DFT (LDA) predicts that a neutral native Mg interstitial in ordered Mg$_{0.5}$Cd$_{0.5}$S$_{0.75}$Se$_{0.25}$ (Cm) (32-atom cell, from the pure elements) (remark: doubtful: it includes the strain energy of another functional's geometry) has an energy of formation of 0.9 eV.
hybrid DFT (HSE06) predicts that a neutral C interstitial in Mg3Ni2Ga (Fd-3m) (24-atom cell, from the pure elements) (remark: doubtful: it includes the strain energy of another functional's geometry) has an energy of formation of 2.5 eV.